Computed values

1. hydroxylated monoclinic HfO2(-111) surface (2.3 terminal OH/nm², 2.3 bridging OH/nm²), Hf atom (in C3H9HfNO; bonded to N and O, and to 3 O of the surface) of the adsorbed product of the step (O)2Hf(NEtMe)2* + H2O → (O)2Hf(NEtMe)(OH)* + HNEtMe (earlier: Hf(NEtMe)4 binds at O-H and loses NEtMe as HNEtMe, then the grafted group loses NEtMe as HNEtMe to another O-H), surface coverage 0.76 nm⁻²: PBEsol ΔSCF on r2SCAN+rVV10 geometries (remark: not checked against measurements; the product may have lower forms; less sure for a transition metal in a compound) chemical shift of the Hf 4f7/2 binding energy relative to hafnium bonded to 4 nitrogen atoms in gaseous tetrakis(ethylmethylamido)hafnium 0.63 eV
2. α-cristobalite SiO2 (101) with silanol number αOH = 4.9 nm⁻² (single silanols), Hf atom (in C7H10HfN; bonded to N and 6 C, and to 2 O of the surface) of the adsorbed product of the step O-Hf(C5H5)(NMe2)2* → O-Hf(C5H5)(NMeCH2)* + HNMe2 (earlier: HfCp(NMe2)3 binds at O-H and loses NMe2 as HNMe2), surface coverage 0.61 nm⁻²: r2SCAN ΔSCF on r2SCAN+rVV10 geometries (remark: not checked against measurements; the product may have lower forms; less sure for a transition metal in a compound) Hf 4f7/2 CLS (reference: Hf coordinated to 3 N and 5 C in a free CpHf(NMe2)3 molecule) 0.61 eV, initial-state part of the Hf 4f7/2 shift (relative to Hf bonded to 3 N and 5 C in gaseous HfCp(NMe2)3) 0.96 eV, final-state (screening) part of the Hf 4f7/2 shift (relative to Hf bonded to 3 N and 5 C in gaseous HfCp(NMe2)3) -0.35 eV